DFT results

Task: estimate the PBEsol result for a N_O center in rhombohedral SrB2MnO6 (space group R-3, no. 148) (1 in 24).
Answer: substitution energy 4.3 eV

Q: What does HSE06 give for a Fe_Mo center (next to 2 Mo and 6 V) in rhombohedral V3Mo4 intermetallic (space group R-3, no. 148) (1 in 16) (remark: doubtful)?
A: The substitution energy is 1.4 eV.

Q: What does vdW-DF-C09 give for a Sb_Te center in tetragonal manganese telluride (space group I-4m2, no. 119) (1 in 16) (remark: doubtful: it includes the strain energy of another functional's geometry)?
A: The substitution energy is 1.6 eV.

Q: What does HSE06 give for a C_N center (site 1 of 4) in monoclinic InAl3N4 (indium aluminum nitride) (space group P2_1, no. 4) (1 in 16)?
A: The substitution energy is 4.7 eV.

Task: estimate the PET-MAD-S 1.6 (machine-learned potential) result for Zn substituting for Al in Al6Ge5 (space group R-3c) (1 in 24).
Answer: substitution energy 0.2 eV

Q: What does HSE06 give for a Cd_Al center in tetragonal Sr3AlO4F (space group I4/mcm, no. 140) (1 in 4) (remark: doubtful: it includes the strain energy of another functional's geometry)?
A: The substitution energy is 8.5 eV.

Q: What does r²SCAN+rVV10 give for a Pd_Pt center in monoclinic Ba3PtAs4 (barium platinum arsenide) (space group C2/m, no. 12) (1 in 5)?
A: The substitution energy is 0.2 eV.

Task: estimate the r2SCAN result for a Hg_Zn center in trigonal CaAu2AgZn2 intermetallic (space group P-3m1, no. 164) (1 in 12).
Answer: substitution energy 0.3 eV

Q: What does PET-OMat-S (machine-learned potential) give for a Cu_Pd center (site 1 of 4) in triclinic Pt3Pd7 intermetallic (space group P-1, no. 2) (1 in 21)?
A: The substitution energy is -0.2 eV.

Task: estimate the r2SCAN result for Ga substituting for Al (8-fold site) in Pd5Al3 (space group Pbam) (1 in 12).
Answer: substitution energy 0.6 eV

Task: estimate the TM result for a Ge_Sn center in tetragonal ScRuPtSn intermetallic (space group I-4m2, no. 119) (1 in 8) (remark: doubtful: it includes the strain energy of another functional's geometry).
Answer: substitution energy 0.3 eV

Task: estimate the PET-MAD-S 1.6 (machine-learned potential) result for Sb substituting for Bi in Y4Bi3 (space group I-43d) (1 in 12).
Answer: substitution energy -0.6 eV

Task: estimate the HSE06 result for a Cu_Mg center in trigonal MgZrSb2 (magnesium zirconium antimonide) (space group P-3m1, no. 164) (1 in 9).
Answer: substitution energy 1.2 eV

Task: estimate the r2SCAN result for Se substituting for O (site 7 of 9) in SrSiO3 (space group P-1) (1 in 18).
Answer: substitution energy 4.8 eV

Q: What does PBEsol give for a Ca_Cu center in stannite copper zinc germanium sulfide (1 in 10)?
A: The substitution energy is -1.5 eV.

Q: What does r²SCAN+SOC give for a Sb_Si center (site 5 of 5) in trigonal GeSi11 (space group P31m, no. 157) (1 in 66)?
A: The substitution energy is 1.0 eV.